Computed values

| Formula | Symmetry | Case | Method | Remark | Result | experiment |
|---|---|---|---|---|---|---|
| monoclinic SiC | Cm | - | GGA-PBE | - | electronic density of states near the Fermi level (within about 0.2 eV) 0.166 states/eV per atom | - |
| monoclinic TaNiGe2Si2 | C2 | at 5 GPa | GGA-PBEsol | - | electronic density of states near the Fermi level (within about 0.2 eV) 0.623 states/eV per atom | - |
| monoclinic W3Ta5 | P2/m | - | r²SCAN | - | electronic density of states near the Fermi level (within about 0.2 eV) 0.733 states/eV per atom | - |
| orthorhombic W2AlN3 | Immm | at 16 GPa | GGA-PBEsol | - | electronic density of states near the Fermi level (within about 0.2 eV) 0.245 states/eV per atom | - |
| K4PbP2 | R-3m | - | GGA-PBE | - | electronic density of states near the Fermi level (within about 0.2 eV) 0.948 states/eV per atom | - |
| TaNbC2 | P3m1 | on the lattice of TaNbN2 | GGA-PBE | - | electronic density of states near the Fermi level (within about 0.2 eV) 0.685 states/eV per atom | - |
| hexagonal MnB2 | P6/mmm | +6.75% shear strain between [11-20] and [0001] | GGA-PBE | not the ground state | electronic density of states near the Fermi level (within about 0.2 eV) 0.322 states/eV per atom; avg. Fermi velocity vF 4.698 10⁵ m/s; DOS spin polarization near EF 2.25 %; maximum local spin moment 1.814 μB; elastic strain energy 14.46 meV/atom; shear stress 9.128 GPa | unstrained MnB2 (P6/mmm): ordered moment 2.6 μB (for Mn, 77 K) |
| MoSi2-type Au2Al | - | at 16 GPa | WC | - | electronic density of states near the Fermi level (within about 0.2 eV) 0.223 states/eV per atom; avg. Fermi velocity vF 11.68 10⁵ m/s | - |
| Cd2Ge2N3I3 | R3 | - | rVV10 | - | electronic density of states near the Fermi level (within about 0.2 eV) 0.220 states/eV per atom | - |
| B2 MgSc | Pm-3m | -0.8% uniaxial strain along [110] | GGA-PBE | - | electronic density of states near the Fermi level (within about 0.2 eV) 1.238 states/eV per atom; avg. Fermi velocity vF 3.163 10⁵ m/s; elastic strain energy 0.317 meV/atom; uniaxial tensile stress (negative in compression) -0.544 GPa | - |
| orthorhombic Hf3CN2 | Immm | - | GGA-PBE | - | electronic density of states near the Fermi level (within about 0.2 eV) 0.260 states/eV per atom; orientationally averaged unscreened plasma frequency 7.107 eV; ⟨ρλ⟩ (orientational average) 9.484 10⁻¹⁶ Ω m² | - |
| hexagonal La2VMoN4 | P-6m2 | +3% biaxial strain in the (0001) plane, other dimensions held | GGA-PBE | - | electronic density of states near the Fermi level (within about 0.2 eV) 0.467 states/eV per atom; elastic strain energy 24.09 meV/atom; ⟨σ∥⟩ (tension positive) 9.615 GPa | - |
| tetragonal Si2CGe | P-4m2 | -1% uniaxial strain along [100] | GGA-PBEsol | - | electronic density of states near the Fermi level (within about 0.2 eV) 0.189 states/eV per atom | - |
| Ca2MnVO6 | P4/mmm | - | GGA-PBE | - | electronic density of states near the Fermi level (within about 0.2 eV) 0.213 states/eV per atom; DOS spin polarization near EF -30.26 %; maximum local spin moment 2.702 μB | - |
| fluorite-type CoSi2 | Fm-3m | at 6 GPa | GGA-PBE | - | electronic density of states near the Fermi level (within about 0.2 eV) 0.340 states/eV per atom; avg. Fermi velocity vF 7.513 10⁵ m/s | - |
| trigonal In2AuSb3 | P-3m1 | on the lattice of In2GaSb3 | GGA-PBE | - | electronic density of states near the Fermi level (within about 0.2 eV) 0.552 states/eV per atom | - |